natisite-type Li₂TiSiO₅, valence-band holes | HSE06 + SOC | maximum PF/τ at 300 K: 5.5 ×10¹⁰ W/(m K² s) | maximum PF/τ at 600 K: 16 ×10¹⁰ W/(m K² s) | maximum PF/τ at 900 K: 30 ×10¹⁰ W/(m K² s)
AgPO₄ [No. 15] | r²SCAN | E_f: -1.40 eV/atom
Ba₃ZrSn₂O₉ [No. 164], 600 K | r²SCAN | third-order force as a percentage of the second-order force for classical thermal displacements: 20 | four-phonon scattering as a percentage of all scattering of heat-carrying phonons: 19 | off-diagonal contribution to lattice thermal conductivity in percent: 19
GaCr(BO₃)₂ [No. 148] | r2SCAN+U | E_f: -2.49 eV/atom
SrCuPS₄ [No. 82] | r2SCAN and r2SCAN+rVV10 | ε(0): 10.3
NiV₂O₆ [No. 15] | r2SCAN+U | constant-volume specific heat capacity at 298 K: 0.635 J/g·K
CaBi₂SnO₆ [No. 146] | r²SCAN | largest component of the Pockels tensor: 21.4 pm/V | maximum n³r: 242 pm/V | largest n³r divided by the dielectric constant along the field: 7.82 pm/V
Ruddlesden-Popper Sr₃Fe₂O₆ [No. 139], 600 K | r2SCAN+U | median phonon MFP for thermal transport: 8.7 nm | median vg of heat-carrying phonons: 3.3 km/s | median relaxation time of heat-carrying phonons: 2.5 ps
GeS [No. 129], conduction electrons | HSE06 + SOC | Seebeck coefficient α for a doping density of 1e+18/cm³ at 900 K: -696 μV/K | Seebeck coefficient α for a doping density of 1e+19/cm³ at 900 K: -519 μV/K | Seebeck coefficient α for a doping density of 1e+20/cm³ at 900 K: -329 μV/K | Seebeck coefficient α for a doping density of 1e+21/cm³ at 900 K: -163 μV/K
α-Al₂O₃ [No. 167], Al 2p3/2 core-level photoemission | HSE06 | binding energy EB (E_VBM = 0): 70.90 eV
Pr₂Te₄O₁₁ [No. 15] | r²SCAN | RMS atomic displacement (O, a axis, 298 K): 0.102 angstrom | root mean square displacement (RMSD) of O along the crystallographic b axis at 298 K: 0.108 angstrom | root-mean-square displacement of oxygen along the c axis at 298 K: 0.112 angstrom
MgAl₂Te₃Se [No. 1] | r2SCAN and r2SCAN+rVV10 | largest component of the Pockels tensor: 3.66 pm/V | maximum n³r: 55.1 pm/V | largest n³r divided by the dielectric constant along the field: 6.65 pm/V